First-principles data

| Crystal | System | Theory | Remark | Relative enthalpy ΔH at 298 K (isolated reactants taken as zero) [kJ/mol] |
|---|---|---|---|---|
| entrance-channel complex of the gas-phase W(NH2)2Br3 + NH3 → W(NH2)3Br2 + HBr protolysis | doublet state | PW6B95-D3(BJ)//ωB97X-D3(BJ) | not checked against measurements; strong spin-orbit coupling is left out | -95.4 |
| the reactant complex of the gas-phase ligand exchange IrH2F4 + AlH3 → IrH3F3 + AlH2F | doublet | r²SCAN-D4//ωB97X-D3(BJ) | not checked against measurements; a species has a lower, rearranged form; strong spin-orbit coupling is left out | -183.6 |
| the product complex of the gas-phase protolysis Ti(CH3CH(CH3)O)4 + HI → Ti(CH3CH(CH3)O)3I + CH3CH(CH3)OH | singlet | r²SCAN-D4//ωB97X-D3(BJ) | not checked against measurements | -73.7 |
| the reactant complex of the gas-phase protolysis Al(CH3)2Cl + CH3SH → Al(CH3S)(CH3)Cl + CH4 | singlet | r²SCAN-D4//ωB97X-D3(BJ) | not checked against measurements | -73.1 |
| intermediate of the gas-phase ligand exchange Pt(acac)2 + AlI3 → Pt(acac)I + Al(acac)I2 | singlet, with both the old and the new bonds, off the path; acac: acetylacetonate | r²SCAN-D4//ωB97X-D3(BJ) | not checked against measurements | -143.0 |
| reactant complex of the gas-phase protolysis Pt(CH3)2Cp(OH) + H2O → Pt(CH3)Cp(OH)2 + CH4 | 2S+1 = 1 | PW6B95-D3(BJ)//ωB97X-D3(BJ) | not checked against measurements | -42.8 |
| the reactant complex of the gas-phase abstraction Mo((CH3)3CN)2Cl2 + OH → Mo(CH3C(CH2)(CH3)N)((CH3)3CN)Cl2 + H2O | doublet | PBE0-D3(BJ)//ωB97X-D3(BJ) | not checked against measurements | -125.1 |
| intermediate of the gas-phase ligand exchange VOCl3 + Al(N(CH3)2)3 → VO(N(CH3)2)Cl2 + Al(N(CH3)2)2Cl | in the singlet state, with the new bonds and those yet to be cleaved | PW6B95-D3(BJ)//ωB97X-D3(BJ) | not checked against measurements | -132.5 |
| the reactant complex of the gas-phase protolysis InCl2F + HF → InClF2 + HCl | singlet | PBE0-D3(BJ)//ωB97X-D3(BJ) | not checked against measurements | -38.6 |
| product complex of the vapor-phase ligand redistribution RhH2Cl + BH3 → RhH3 + BH2Cl | 2S+1 = 1 | r²SCAN-D4//ωB97X-D3(BJ) | not checked against measurements | -212.5 |
| gas-phase product complex V(N(CH3)2)3(NH2NH)·HN(CH3)2 from the protonolysis V(N(CH3)2)4 + N2H4 | doublet state | PBE0-D3(BJ)//ωB97X-D3(BJ) | not checked against measurements | -29.0 |
| product complex of the vapor-phase ligand redistribution TiHI3 + AlH3 → TiH2I2 + AlH2I | 2S+1 = 1 | PBE0-D3(BJ)//ωB97X-D3(BJ) | not checked against measurements | -138.1 |
| initial complex formed between RuCl2(CO)3 and SiCl2 in the gas phase en route to the insertion product Ru(SiCl3)Cl(CO)3 | 2S+1 = 1 | r²SCAN-D4//ωB97X-D3(BJ) | not checked against measurements | -126.5 |
| the reactant complex of the gas-phase ligand exchange Pt(CH2CHCH2)2 + Ga(CH3)3 → Pt(CH2CHCH2)(CH3) + Ga(CH2CHCH2)(CH3)2 | singlet | PW6B95-D3(BJ)//ωB97X-D3(BJ) | not checked against measurements | -40.2 |
| reactant complex for gas-phase oxidative addition of H2O to MoBr4 to give MoH(OH)Br4 | spin triplet | r²SCAN-D4//ωB97X-D3(BJ) | not checked against measurements | -53.7 |
| product complex of the vapor-phase ligand redistribution TaHF4 + AlH3 → TaH2F3 + AlH2F | 2S+1 = 1 | PW6B95-D3(BJ)//ωB97X-D3(BJ) | not checked against measurements | -144.8 |